Formula; Space group; Case; Functional; Theoretical bandgap [eV]
NiGeO3; R-3; -; LDA+U+SOC; 3.2
GaSiO3; P-31m; -; PBEsol+D3(BJ); 3.8
Al2GeSe; Pmmm; -; TM; 0.0
MgHg4Se3STe; C2221; -; PBE0; 0.8
ScAu3; Pmmn; (100) surface, 4.8 Å film; HSE03; 0.0
orthorhombic YTiCu5Pd; Pmm2; -; r²SCAN; 0.0
tetragonal FePtCu2; I-4m2; -; r2SCAN+rVV10; 0.0
rhombohedral Ag4Cu3Al(11-20) surface; R3m; 7.0 Å thick film; r2SCAN+SOC; 0.0
orthorhombic Cs2PdS2(110) surface; Cmc21; 10.6 Å thick film; HSE03; 1.1
tetragonal Sr2PdGa10; I4/mmm; -; HSE06; 0.0
monoclinic HfZrMoO6; Cm; -; GGA-PBEsol; 0.0
orthorhombic ZrNb2C3; Immm; -; HSE12s+SOC; 0.0
La4YAu5; P4/mmm; (101) surface, 14.4 Å film; GGA-PBEsol; 0.0
monoclinic Rb2Ga2As2O; C2/m; -; optB88-vdW; 0.9
HfAgZn; -; (10-10) film, about 13 Å thick (on the ordered crystal's own axes); HSE06; 0.0
tetragonal Y2ScCu3(101) surface; P4/mmm; 15.9 Å thick film; HSE06; 0.0
trigonal RaCd2As2(11-20) surface; P-3m1; 6.8 Å thick film; HSE06; 0.7
BaScCuTe3; P21/m; (010) surface, 8.5 Å film; HISS+SOC; 2.2
Ba2Au6Ge3; P-62m; (10-10) surface, 6.8 Å film; HSE06; 0.0
TiCr2; -; (10-10) thin film, roughly 8 Å in thickness, outermost Cr sites occupied by Mo; HSE06; 0.0
tetragonal VPt7(100) surface; I4/mmm; 7.8 Å thick film; HSE06; 0.0
ScAu8Ga2; C2/m; (001) surface, 6.5 Å film; r²SCAN; 0.0
orthorhombic ZrAsS(100) surface; Immm; 7.2 Å thick film; r²SCAN; 0.0
Ba2Y2Ge2O; I4/mmm; (100) surface, 11.6 Å film; HSE06; 0.0